Computed values

compound & symmetry & system & theory & atomic volume [Å³ per atom] \\
\hline
O$_{6}$PbSnTi$_{2}$ & P4/mmm, no. 123 & at 3 GPa & r²SCAN & 11.9 \\